Calculated properties

r2SCAN+rVV10 gives Gd₂LiCsS₄ (Cmcm, #63) a Li–S nearest-neighbor distance of 2.36 angstrom, a Gd–S nearest-neighbor distance of 2.74 angstrom and a Cs–S nearest-neighbor distance of 3.38 angstrom. r2SCAN predicts that TiZr₂HfO (P4/mmm, #123) has a net spin magnetisation including spin-orbit coupling of 0.00 μB per formula unit. r2SCAN+rVV10 predicts that CaBi₂O₇B₂ (Pnma, #62) has a calculated direct band gap of 3.74 eV and a calculated band gap including spin-orbit coupling of 3.19 eV. HSE06 predicts that IrAg₂NaCl₆ (R3̄, #148) has a calculated direct band gap of 3.49 eV, a calculated band gap including spin-orbit coupling of 3.44 eV and a calculated min. direct gap (incl. SOC) of 3.44 eV. r2SCAN+U gives Mn₂Ca₂O₇ (P1̄, #2) a total magnetic moment per atom of 0.00 Bohr magnetons per atom. r2SCAN gives IrLaGeO (P4/nmm, #129) a La–O nearest-neighbor distance of 2.38 angstrom and an Ir–Ge nearest-neighbor distance of 2.45 angstrom. r2SCAN predicts that CdTl₂CsF₅ (Immm, #71) has an electron effective mass along the c axis of 0.40 m_e, an electron m* (∥ a) of 0.61 m_e and a conduction-band effective mass along b of 0.77 m_e. r2SCAN gives In₂Pd₈Ge (Immm, #71) an ε_1 at 633 nm of -9.3 and an imaginary part of the dielectric function at 633 nm of 17. r2SCAN predicts that Ag₂BaO₄ (I4₁/a, #88) has a bulk modulus B_0 of 97 GPa. r2SCAN predicts that In₄Sr₉N (I4/m, #87) has a V/N of 36.3 Å^3/atom. r2SCAN + SOC predicts that NiCoTi (P3̄m1, #164) has an orbital moment of Ti for c-axis magnetisation of -0.005 μ_B, an orbital moment of Co for c-axis magnetisation of 0.029 μ_B, an orbital magnetic moment of titanium with spins along the a axis of -0.007 μ_B and an orbital magnetic moment of cobalt with spins along the a axis of 0.042 μ_B. r2SCAN+rVV10 gives ordered CsBr₀.₂Cl₀.₈ (I4/m, #87) a bulk modulus B_0 of 16 GPa. r2SCAN gives PtSr₂GeN (P2₁/m, #11) a density of electronic states at ε_F of 0.37 per eV per atom. r2SCAN predicts that Ti₅La₄O₂S₁₂ (Amm2, #38) has an electron m* (∥ a) of 2.0 m_e, a conduction-band effective mass along b of 4.0 m_e and an electron effective mass along the c axis of 16 m_e. r2SCAN predicts that LaMg3Ni2 (C2/m) has an ε_1 at 633 nm of -6.8 and an imaginary part of the dielectric function at 633 nm of 20. r2SCAN predicts that MgPd2Si (Cmcm) (remark: metallic, and in good metals electrons carry most of the heat) has a ratio of bulk modulus to shear modulus of 2.39, a longitudinal wave speed c_L of 5.10 km/s, a v_t of 2.64 km/s, an average speed of sound of 2.96 km/s, a Debye temperature of 355 K and a minimum lattice thermal conductivity κ_min of 0.94 W m⁻¹ K⁻¹. HSE06 gives CrPd₃Se₄ (P4̄3m, #215) a largest absolute integrated magnetization in any Cr atomic sphere of 2.17 μ_B and a largest absolute integrated magnetization in any Se atomic sphere of 0.22 μ_B. r2SCAN+rVV10 gives SrSb2F10 (Cc) a hole effective mass along b of 3.0 m_e. r2SCAN gives SnCoS (P2₁/c, #14) an electric field gradient V_zz at S of 4.75 ×10²¹ V/m², an electric field gradient asymmetry η at the sulfur nucleus of 0.32, an absolute value of the nuclear quadrupole coupling constant of sulfur of 7.97 MHz and a frequency of the uppermost S NQR line of 4.05 MHz. r2SCAN gives AgCaP₃O₉ (P1̄, #2) a conduction-band density-of-states effective mass of 0.62 m_e, an electron effective density of states (Nc) at 300 K of 1.2e+19 per cm³, a spacing of the two lowest CBs of 2.10 eV, a valence-band hole effective mass of 9.0 m_e, a valence-band density-of-states effective mass of 7.1 m_e and a 300 K effective density of valence-band states N_V of 4.7e+20 per cm³. r2SCAN+rVV10 gives PuCe₂Cs₂S₆ (C2/m, #12) a μ_Ce of 0.64 μ_B and a μ_Pu of 4.61 μ_B. r2SCAN shifted to the HSE06 gap predicts that PdHgNa₂F₈ (P2/m, #10) has a refractive index (589 nm, 42° from c) of 1.59, an index of refraction along b at a wavelength of 589 nm of 1.65 and a real part of the refractive index at 589 nm with the electric field 45° off the a axis of 1.67. r2SCAN predicts that CsTl2MgF5 (Immm) has a 2p-projected electron count per F site in the occupied bands of 5.7 and a F 2p-band center vs. VBM (occupied states) of -2.15 eV. r2SCAN predicts that AgPd₂Y (P4/mmm, #123) has a V/N of 17.9 Å^3/atom.